| compound | symmetry | case | theory | result |
|---|---|---|---|---|
| In₅GaP₄As₂ | P3m1 | neutral As on the In site (site 5 of 5), simulation box of 36 atoms | TASK | M_tot per cell 0.000 μ_B; maximum atom-resolved spin moment 0.008 μ_B |
| MgZnO2 | P4/nmm | (100) surface, 9.0 Å film | r²SCAN+rVV10 | VBM depth below vacuum 4.8 eV |